First-principles data

Within HSE06 hybrid DFT, In-site vanadium in h-YInO3 (on 1 of 6 sublattice sites) is found to have a substitutional energy of -2.59 eV.
MnFeB3 [Cmcm, #63] was studied in DFT-LDA, where its D(E) averaged from about 0.2 eV below to about 0.2 eV above EF equals 0.525 states/eV per atom, its spin polarization P close to the Fermi level equals -45.11 % and its maximum local spin moment equals 1.949 μ_B.
Within r2SCAN+SOC, LaScAgGa (110) [F-43m, #216] (5.1 Å thick layer) is found to have an E_vac − E_VBM of 2.76 eV.
A (100) film of Fe4Pd4Ni5 (thickness: approx. 9 Å, indexing: ordered cell, substitution: Mn for outermost Fe) was studied in HSE06 hybrid DFT, where its net magnetization equals 1.49 μ_B/atom.